Computed values

We ran r²SCAN on an O atom (bonded to 2 In and 2 Zn; 3.85 Å from the defect) at interstitial H (charge -1; as H on metal; nearest metals Zn at 1.6 Å, Zn at 1.9 Å, Zn at 2.7 Å, Ga at 2.9 Å and Zn at 3.3 Å) in amorphous In-Ga-Zn-O (In:Ga:Zn = 1:3:6) (remark: such values missed their lab check; a learned potential made the glass; usually not the lowest form at this charge; includes a lasting rearrangement of the glass; the sign means little, as η is near 1) and found that its quadrupole coupling C_Q of ¹⁷O is 1.84 MHz and its field-gradient asymmetry η is 0.99.
When Ir at a substitutional site (IrMo) in cubic Mo (space group Im-3m, cubic) is calculated with r²SCAN, the Bader charge of Ir is -1.39 e, the magnetic moment of Ir is 0 μB, the relaxation volume is -1.4 Å³ and the shortest Ir-Mo distance is 2.76 Å.
We ran LAK on r2SCAN geometries on an O atom (bonded to 2 In and 1 Ga at 1.90 to 2.21 Å) in amorphous indium gallium oxide with an atomic In:Ga ratio of 2:1 (defect-free, quenched sample 3) (remark: such values missed their lab check; a learned potential made the glass) and found that its quadrupole coupling C_Q of ¹⁷O is 4.24 MHz.
When a surface Ta atom (bonded to H and 3 N, and to O of the adsorbate; level with the adsorbate-free surface's top heavy atom) beside reacted hexafluoroacetylacetone (enol) (split into C5HF6O2 (on Ta) and H (on Ta)) on bare θ-TaN(0001), ending in Ta (coverage 1.12 per nm²) is calculated with r2SCAN+rVV10 (remark: the surface is metastable, as it has a lower form; other products may be lower), the bond length Ta-H is 2.06 Å, the shortest bond length Ta-N is 2.23 Å, the longest bond length Ta-N is 2.26 Å and the bond length Ta-O (to the adsorbate) is 2.18 Å.
When the recoil ejection of OH from the surface of hydroxylated monoclinic HfO2(-111), with 2.3 terminal OH, 2.3 bridging OH and 2.3 H2O per nm² (kick along the outward normal to the group OH as a whole, which has 1 O-Hf bond to the surface and whose O lies 0.56 Å below the highest atom, 1.31 nm² cell at 0 K) is calculated with r2SCAN molecular dynamics (remark: not checked against measurements; the fragment may still share charge with the slab where its flight was stopped; the threshold for a recoil of one of its atoms alone could be quite different), the threshold recoil energy is 7.78 eV and the ratio of the threshold recoil energy to the frozen-atom removal energy is 1.29.
When Mg replacing Zr adjacent to Y replacing Zr (MgZr–YZr) in m-ZrO2 (charge 0, spin 1/2, about C1 symmetry, nucleus: O with 1 O at 1.32 Å, 1 Zr at 2.28 Å and 1 Y at 2.40 Å, 1.32 Å from the atom with the most spin) is calculated with r2SCAN on HSE06 geometries, the net spin on the atom (in its Voronoi cell) is 0.379 electrons.
When a Ga atom (bonded to 4 O at 1.81 to 1.86 Å) (the lower in coupling of 2 such) in amorphous gallium zinc oxide with an atomic Ga:Zn ratio of 2:1 (defect-free, quenched sample 5) is calculated with r2SCAN with semicore states (remark: such values missed their lab check; a learned potential made the glass), the quadrupole coupling C_Q of ⁷¹Ga is -18.0 MHz.
When the reaction NiCp(NO)* → Ni(cyclo[CCHCHCHCH])(NO)* + H* on Al/Ni-terminated NiAl(110) precovered with 2.1 CH3CH(CH2)CH3 per nm² (0.94 nm² cell) is calculated with rev-vdW-DF2 (remark: this method missed its lab check on clean surfaces' barriers), the activation barrier from the adsorbed reactant is 1.71 eV, the energy of the transition state relative to the gas-phase reactant is -0.60 eV and the energy of the transition state less that on the clean surface, both relative to the gas is -0.04 eV.
We ran PBEsol on r2SCAN geometries on Cu replacing Nb (CuNb) in tetragonal NbAl3 (space group I4/mmm, tetragonal) (rich limits set by the pure elements or spontaneous vacancies, ignoring other compounds) (remark: not checked against measurements) and found that its solution energy (Nb-rich, Cu from bulk Cu) is 2.24 eV and its solution energy (Al-rich, Cu from bulk Cu) is 0.55 eV.
We ran PBEsol on a 4-atom Fe cluster on bare AlN(10-10) (unreacted with the surface) (remark: the same calculation in r2SCAN+rVV10 missed its lab check; the flat form isn't level) and found that its energy of the heaped or upright form less the flat-lying form is 0.28 eV.
We ran r2SCAN+rVV10 on the reaction Ta-O + HBr → Ta-Br + H-O of one molecule with one Ta-O bond in Ta2O5 with an amorphous structure (at one 1.9 Å bond picked for a low transition state and for a low product, with the attacked Ta bonded to 5 O, and the leaving O to 2 Ta at an angle of 147° to the bond, with the molecule beside it, before it reacts) (remark: a learned potential made the glass) and found that its distance from the attacked Ta to the leaving O is 1.90 Å, its distance from the attacked Ta to the molecule's Br is 3.07 Å, its distance from the molecule's Br to the transferred H is 1.43 Å and its distance from the leaving O to the transferred H is 2.76 Å.
We ran optB88-vdW//rev-vdW-DF2 on breakdown of Ir(CH2CHCH2)(CO)3* into Ir(CO)3* and CH2CHCH2* on an Ir(211) surface carrying a preadsorbed O layer of 7.7 atoms per nm² (1.82 nm² cell) (remark: the same calculation in rev-vdW-DF2 missed its lab check on clean surfaces' barriers; an adsorbed state may be short-lived; it may split as it lands; the barrier may be too high, as the path starts above the reactants' lowest state; a lower path may have been missed) and found that its activation barrier from the adsorbed reactant is 1.12 eV.